DFT results

DFT-r2SCAN gives N-decorated O vacancy near the interface of amorphous ZrO2 on amorphous Al2O3 (z = 0.1 Å into amorphous Al2O3, with z = 0 at interface 1) (remark: one site in one model; a metastable level in HSE06; the same calculation in HSE06 missed its lab check) a +2/+1 CTL referenced to the VBM of amorphous ZrO2 of 1.13 eV and a +1/0 CTL referenced to the VBM of amorphous ZrO2 of 1.07 eV.